DFT results

formula	system	method	onset of the high-absorption region (α ≥ 10/μm) [eV]	optical reflectance for 589 nm light [%]	optical constant n at 589 nm	absorption index k at 589 nm	optical constant n at 193 nm	absorption index k at 193 nm	expt.
body-centered cubic Ag3PO4	+2.25% biaxial strain in the (001) plane	r²SCAN	3.919	12.63	2.100	0.073	2.007	0.981	unstrained Ag3PO4 (cubic H2_1, P-43n): refractive index = 1.975 (at 589 nm)